Calculated properties

Formula, Space group, Case, Method, Result
BeZn₃Te₄, Cm, "+3% strain along the [001] axis, no transverse cell relaxation", DFT (PBE), "energy relative to the unstrained cell 6.119 meV/atom; uniaxial stress, positive in tension 2.385 GPa"
Ba₂SrTi₃O₉, P4mm, "+2.4% (001) biaxial strain, out-of-plane dimension fixed", PET-OMat-S+D3(BJ) (machine-learned potential), "energy relative to the unstrained cell 16.64 meV/atom; mean in-plane stress, positive in tension 8.189 GPa"